1. Ta2NbW5 (I4/mmm), (100) surface, 6.8 Å film: HSE12s (remark: doubtful: it includes the strain energy of another functional's geometry) surface energy per unit area 3.55 J/m2
2. Y-Pt compound Y<sub>3</sub>Pt (Pnma, orthorhombic), (0 0 1) slab, 12.9 Å thick layer: DFT-PBEsol surface energy per unit area 1.27 J/m2
3. zirconium indium nitride (Zr<sub>2</sub>InN) (Cmcm, orthorhombic), (0 0 1) slab, 9.2 Å thick layer: DFT-PBEsol surface energy per unit area 1.39 J/m2
4. barium gold bismuth selenide (BaAuBiSe<sub>3</sub>) (P2<sub>1</sub>/m, monoclinic), (0 1 0) slab, 4.2 Å thick layer: PET-OMAD-S (machine-learned potential) (remark: doubtful: the cells may differ in a second way, such as a distortion that only some of them made, so their differences needn't come from the stated change) surface energy per unit area 0.37 J/m2
5. Ta-Au compound Ta<sub>4</sub>Au (Fmmm, orthorhombic), (0 1 0) slab, 9.0 Å thick layer: EAM (force field) surface energy per unit area 1.71 J/m2
6. Fe-Pd-Cu compound FePd<sub>2</sub>Cu (P4/mmm, tetragonal), (1 1 0) slab, 7.7 Å thick layer: DFT-PBEsol surface energy per unit area 1.97 J/m2
7. Co-Sn compound CoSn<sub>4</sub> (Ccce, orthorhombic), (0 1 0) slab, 23.0 Å thick layer: vdW-DF3-opt1 (remark: doubtful: it includes the strain energy of another functional's geometry) surface energy per unit area 0.64 J/m2
8. Ba-Ag-Sn compound Ba<sub>3</sub>Ag<sub>4</sub>Sn<sub>2</sub> (C2/m, monoclinic), (1 1 0) slab, 8.9 Å thick layer: DFT-r2SCAN surface energy per unit area 0.76 J/m2
9. hafnium titanium carbide (HfTi<sub>2</sub>C<sub>3</sub>) (I4/mmm, tetragonal), (1 1 0) slab, 13.3 Å thick layer: r2SCAN+SOC (remark: doubtful: it includes the strain energy of another functional's geometry) surface energy per unit area 1.70 J/m2
10. Mg-In compound Mg<sub>8</sub>In<sub>3</sub> (C2/m, monoclinic), (1 0 0) slab, 14.4 Å thick layer: DFT-r2SCAN surface energy per unit area 0.76 J/m2
11. palladium zinc silicide (Pd<sub>6</sub>ZnSi) (I4/mmm, tetragonal), (1 0 0) slab, 4.0 Å thick layer: DFT-PBEsol surface energy per unit area 1.52 J/m2
12. rubidium nickel bromide (RbNiBr<sub>3</sub>) (P6<sub>3</sub>/mmc, hexagonal), (10-10) slab, 18.8 Å thick layer: DFT-r2SCAN (remark: not the ground state) surface energy per unit area 0.12 J/m2
13. niobium cobalt germanide (NbCoGe) (Pnma, orthorhombic), (0 1 0) slab, 3.7 Å thick layer: DFT-PBEsol surface energy per unit area 2.41 J/m2
14. Ti-Al compound TiAl<sub>8</sub> (I4/mmm, tetragonal), (0 0 1) slab, 7.8 Å thick layer: PET-MAD-S 1.6 (machine-learned potential) surface energy per unit area 1.35 J/m2
15. niobium ruthenium silicide (NbRu<sub>5</sub>Si<sub>4</sub>) (P4/mmm, tetragonal), (1 1 0) slab, 8.2 Å thick layer: DFT-PBEsol surface energy per unit area 2.27 J/m2
16. Rh-Cu compound Rh<sub>3</sub>Cu (P-6m2, hexagonal), (11-20) slab, 4.0 Å thick layer: DFT-r2SCAN surface energy per unit area 2.32 J/m2
17. Ti-Cu-Bi compound Ti<sub>4</sub>CuBi<sub>2</sub> (I4/mcm, tetragonal), (1 0 0) slab, 10.5 Å thick layer: DFT-HSE06 (remark: doubtful: it includes the strain energy of another functional's geometry) surface energy per unit area 1.32 J/m2
18. Sn-Hg-Bi compound Sn<sub>2</sub>HgBi<sub>2</sub> (P4/mbm, tetragonal), (1 0 0) slab, 12.9 Å thick layer: DFT-r2SCAN surface energy per unit area 0.24 J/m2
19. YCu4Al2 (I4/mmm), (101) surface, 11.9 Å film: r2SCAN+SOC (remark: doubtful: it includes the strain energy of another functional's geometry) surface energy per unit area 1.58 J/m2
20. VPd (Pnma), (110) surface, 5.9 Å film: MEAM (force field) surface energy per unit area 2.34 J/m2
21. silver fluoride (Ag<sub>2</sub>F<sub>5</sub>) (C2/c, monoclinic), (1 0 0) slab, 13.5 Å thick layer: HSEsol (remark: doubtful: it includes the strain energy of another functional's geometry) surface energy per unit area -0.34 J/m2
22. SrAu2Al2 (P4/nmm), (100) surface, 8.9 Å film: DFT-PBEsol surface energy per unit area 1.03 J/m2
23. Ca<sub>2</sub>NCl (P6<sub>3</sub>/mmc, hexagonal), (11-20) slab, 7.2 Å thick layer: DFT-PBEsol surface energy per unit area 0.95 J/m2
24. Pt-Au compound PtAu<sub>3</sub> (I4/mmm, tetragonal), (1 0 0) slab, 6.2 Å thick layer: EAM (force field) surface energy per unit area 0.68 J/m2
25. Ta5W4Cu (P4/mmm), (101) surface, 12.6 Å film: DFT-r2SCAN surface energy per unit area 3.43 J/m2
26. Ti-Rh-Au compound Ti<sub>3</sub>Rh<sub>4</sub>Au (R-3m, rhombohedral), (10-10) slab, 6.3 Å thick layer: DFT-PBEsol surface energy per unit area 2.22 J/m2
27. gadolinium thallium selenide (GdTlSe<sub>2</sub>) (R-3m, rhombohedral), (11-20) slab, 4.1 Å thick layer: DFT-r2SCAN (remark: doubtful: it includes the strain energy of another functional's geometry) surface energy per unit area 0.48 J/m2
28. calcium zinc germanide (CaZnGe) (P6<sub>3</sub>/mmc, hexagonal), (11-20) slab, 8.5 Å thick layer: r2SCAN+SOC (remark: doubtful: it includes the strain energy of another functional's geometry) surface energy per unit area 1.12 J/m2
29. strontium thorium chloride (SrThCl<sub>6</sub>) (R-3, rhombohedral), (10-10) slab, 9.8 Å thick layer: PET-OMat-S+D3(BJ) (machine-learned potential) surface energy per unit area 0.37 J/m2
30. Y2ZnGa3 (P3m1), (11-20) surface, 4.3 Å film: PET-MAD-S 1.6 (machine-learned potential) surface energy per unit area 1.35 J/m2
31. TiSi2C3 (P3m1), (11-20) surface, 6.3 Å film: DFT (LDA) (remark: doubtful: it includes the strain energy of another functional's geometry) surface energy per unit area 2.56 J/m2
32. Mg-Y-Ga compound Mg<sub>2</sub>YGa<sub>4</sub> (C2/c, monoclinic), (0 0 1) slab, 14.4 Å thick layer: DFT-HSE06 (remark: doubtful: it includes the strain energy of another functional's geometry) surface energy per unit area 0.92 J/m2